beta-Si3N4, vacant silicon site, charge -1, spin 1/2, about C1 symmetry, nucleus: N with 3 Si at 1.73 to 1.75 Å, 2.85 Å from the atom with the most spin by HSE06 -> ¹⁴N HFC principal value A_ii (lowest in magnitude) 1.48 MHz, intermediate-magnitude principal value of the ¹⁴N hyperfine tensor 1.56 MHz, largest-magnitude principal component of the nitrogen-14 hyperfine interaction 5.32 MHz, core-polarization contribution to the ¹⁴N isotropic hyperfine coupling constant -1.09 MHz